Calculated properties

Compound	Symmetry	Theory	Result
ordered Al0.75In0.25Sb0.5As0.5	No. 25	GGA-PBEsol	density 4.490 g/cm³; mean distance to the nearest neighbour 2.559 Å; lattice constant a 4.246 Å; lattice constant b 4.267 Å; lattice constant c 12.03 Å; mean distance from the In site to its 4 nearest neighbours 2.702 Å
MoHf3C2N2	No. 99	GGA-PBE	density 12.09 g/cm³; mean distance to the nearest neighbour 2.213 Å; lattice constant a 3.212 Å; lattice constant c 9.104 Å; mean distance from the Mo site to its 6 nearest neighbours 2.266 Å
CuRh3	No. 47	GGA-PBE	density 11.34 g/cm³; mean distance to the nearest neighbour 2.656 Å; lattice constant a 2.706 Å; lattice constant b 3.765 Å; lattice constant c 5.351 Å; mean distance from the Rh site to its 12 nearest neighbours 2.683 Å
Si3As4	No. 159	GGA-PBEsol	density 4.017 g/cm³; mean distance to the nearest neighbour 2.371 Å; lattice constant a 10.05 Å; lattice constant c 7.263 Å; mean distance from the As site to its 3 nearest neighbours 2.393 Å